Computed values

Within r2SCAN, an O atom (bonded to 2 In and 2 Zn at 1.97 to 2.16 Å) in amorphous InGaZnO<sub>4</sub> cooled from the melt at 3 K/ps (defect-free, quenched sample 4) (remark: such values missed their lab check; a learned potential made the glass) is found to have a quadrupole coupling C_Q of ¹⁷O of -1.45 MHz and a field-gradient asymmetry η of 0.13.